Calculated properties

trigonal FeCoPd (space group P3m1) by PBEsol => E_form 0.10 eV per atom
tetragonal YGdV2O6 (space group P4/mmm), cell parameters taken from LaGdV2O6 by HSE06 => calculated bandgap 0.00 eV
hexagonal AlB3N2P2 (space group P-6m2) by LDA => hole effective mass (harmonic mean over directions) 0.196 m0, Hill shear modulus 39.14 GPa, Hill-averaged Young's modulus 100.7 GPa, stiffness matrix element C11 376.4 GPa, stiffness matrix element C12 211.7 GPa
orthorhombic ordered Sn0.25Ge0.25Si0.5O2 (space group Pmmm), uniaxial [010] strain of +0.5% by revPBE+D3(BJ) => cell volume per atom 9.4 Å^3/atom
cubic InAlO3 (space group Pm-3m) by PBE => density of electronic states g(E) within roughly 0.2 eV on either side of the Fermi level 0.268 states/eV per atom
orthorhombic LiBiTi2O6 (space group Pmm2) by PBEsol (remark: doubtful: it includes the strain energy of another functional's geometry) => E_form -2.49 eV per atom
monoclinic LuNbO4 (space group P21) by SevenNet-l3i5 (machine-learned potential) => cell volume per atom 12.0 Å^3/atom
cubic Al3Cu (space group Pm-3m) by r2SCAN (remark: doubtful) => density of electronic states g(E) within roughly 0.2 eV on either side of the Fermi level 0.343 states/eV per atom, mean Fermi velocity ⟨v_F⟩ 12.55 10⁵ m/s
hexagonal BAs (space group P63/mmc), uniaxial [11-20] strain of +3% by rev-vdW-DF2 => cell parameter a 3.396 angstrom, mass per unit volume 3.770 g/cm3, mean nearest-neighbour distance 1.960 angstrom, minimum first-shell coordination distance d_min of As 1.960 angstrom, maximum first-shell As–neighbour separation r_max 1.990 angstrom, average lateral strain -0.482 % [measured: unstrained BAs (zincblende, F-43m): density = 5.22 g/cm³ (300 K)]
NaCu4Se3 (space group P4/mmm) by r2SCAN => E_form -0.39 eV per atom
hexagonal ReSSe (space group P63mc) by PBE+D3(BJ) => cell volume per atom 17.8 Å^3/atom
Ag3Sn (space group Pm-3m) by LDA => calculated bandgap 0.00 eV [measured: Ag3Sn (Pmmn): band gap = 0 eV (a metal, no gap)]
monoclinic ZnSnF6 (space group Pm), biaxially strained by -4.5% in the (100) plane by PBE0@PBE => calculated bandgap 4.95 eV
tetragonal MnCoPd3Ni3 (space group P-4m2), biaxially strained by +3% in the (100) plane by PBEsol => c-axis lattice parameter 7.655 angstrom, mass per unit volume 10.02 g/cm3, mean nearest-neighbour distance 2.559 angstrom, minimum first-shell coordination distance d_min of Mn 2.572 angstrom, maximum first-shell Mn–neighbour separation r_max 2.664 angstrom, ε_⊥ (normal to the (100) plane) -4.043 %
PbI2, atomically thin sheet by PBE0@PBE => electron affinity χ 3.35 eV
orthorhombic ordered AlP0.25As0.75 (space group Amm2), biaxially strained by +1.5% in the (001) plane by mBJ => calculated direct band gap 2.043 eV
trigonal CdPbSeTe (space group P3m1) by PBEsol => E_form -0.31 eV per atom
hexagonal PbZnS2 (space group P-6m2) by MACE-MPA-0 (machine-learned potential) (remark: doubtful: it includes the strain energy of another functional's geometry) => E_form -0.43 eV per atom
MoSe2, atomically thin sheet by r2SCAN+rVV10+SOC => lowest zone-centre optic mode frequency (negative when imaginary) 168.5 cm-1
InGaO3 (space group R3c), +4.5% uniaxial strain along [0001], other dimensions held by MACE-MPA-0 (machine-learned potential) (remark: without LO-TO splitting) => highest optical phonon frequency at Γ 573 cm-1
orthorhombic Ho3CoSi2 (space group Pnma) by PBE => cell parameter a 11.31 angstrom, unit-cell parameter b 4.075 angstrom, c-axis lattice parameter 11.05 angstrom
C, atomically thin sheet, in-plane strain: -1.6%, biaxial by WC => calculated bandgap 0.00 eV
orthorhombic K2CoTiO4 (space group Pmm2), at 8 GPa by PBEsol (remark: doubtful) => density of electronic states g(E) within roughly 0.2 eV on either side of the Fermi level 0.161 states/eV per atom, spin polarization ratio near the Fermi energy -0.47 %, maximum site-projected spin moment 0.249 Bohr magnetons
ordered W0.5Mo0.5S1.25Se0.75, atomically thin sheet, uniaxial ΔL/L_0 = +3.6% along the in-plane direction orthogonal to a shortest lattice vector by LDA (remark: doubtful) => electron affinity χ 4.22 eV
cubic OsGe (space group P213) by PET-OMAD-S+D3(BJ) (machine-learned potential) => cell volume per atom 14.0 Å^3/atom
rhombohedral InBNP (space group R3m) by r2SCAN+D3(BJ) => electron effective mass 0.16 m0
monoclinic Pb3ZnS2Se2 (space group Cm) by LDA => electron effective mass 0.33 m0
tetragonal AsNbO4 (space group P-4m2) by PBEsol => mass per unit volume 5.939 g/cm3, mean nearest-neighbour distance 2.011 angstrom, cell parameter a 3.496 angstrom, c-axis lattice parameter 5.305 angstrom, average distance from the As site to its 4 nearest neighbors 2.065 angstrom
cristobalite-type BAsO4 by PBEsol => calculated bandgap 4.38 eV
tetragonal La3Sc3Tl2C2 (space group P-4m2) by PET-OMat-S (machine-learned potential) => lowest zone-centre optic mode frequency (negative when imaginary) -231.2 cm-1
monoclinic ZrHf2SiO8 (space group Pm) by r2SCAN => electron effective mass 0.75 m0
rhombohedral Sn3PtS7Se (space group R3m) by PBEsol (remark: without LO-TO splitting) => highest optical phonon frequency at Γ 335 cm-1